First-principles data

| Compound | Symmetry | Theory | Result |
|---|---|---|---|
| Hf3ZrCo2 | Fmm2 | DFT (r2SCAN) | sizes of spin moments (with spin-orbit coupling, Co) 0.76 μB |
| Pb3CuGe5O14 | C2/c | r2SCAN+U | sizes of spin moments (with spin-orbit coupling, Cu) 0.71 μB; net spin moment (with spin-orbit coupling) 1.00 μB per formula unit |
| Zn3MnCr8Te16 | R3m | r2SCAN+rVV10 | sizes of spin moments (with spin-orbit coupling, Mn) 4.23 μB; sizes of spin moments (with spin-orbit coupling, Cr) 3.16 μB; net spin moment (with spin-orbit coupling) 29.01 μB per formula unit |
| U2ReSi3 | P63/mmc | DFT (r2SCAN) | sizes of spin moments (with spin-orbit coupling, U) 1.05 μB; net spin moment (with spin-orbit coupling) 2.82 μB per formula unit |